DFT results

[transition-state theory on r2SCAN+rVV10] clean copper (111) surface, (diisopropylamino)silane adsorbed on a full inhibitor layer of aniline (bound by aniline → C6H6N* + ½ H2; 5.4 per nm²), less one molecule per cell,, supercell area 1.48 nm², p_gas = 10 Pa (remark: not checked against measurements; with estimated vibrations): lg θ_eq for molecular adsorption at 250 °C, with no reactions considered = -10.7
[transition-state theory on rev-vdW-DF2//r2SCAN+rVV10] a-Si3N4 with 4.3 NH2/nm² and 4.3 NH/nm², pyrrole adsorbed, supercell area 1.16 nm², p_gas = 10 Pa (remark: not checked against measurements; one patch of a glass that a learned potential made; the slab has a lower form): lg θ_eq for molecular adsorption at 250 °C, with no reactions considered = -5.8